Simulation summary

Task: estimate the PET-OMAD-S (machine-learned potential) result for Rb2Cs3Br2I3 (space group I4/mmm, no. 139) (ε_[001] = +1.6%, uniaxial).
Answer: energy relative to the unstrained cell 0.914 meV/atom and uniaxial stress, positive in tension 0.351 GPa

Q: What does LDA give for Sc2YLaO6 (space group P-3m1, no. 164) ((0001) in-plane biaxial strain of +1.5%)?
A: The energy relative to the unstrained cell is 4.478 meV/atom and the mean in-plane stress, positive in tension is 3.550 GPa.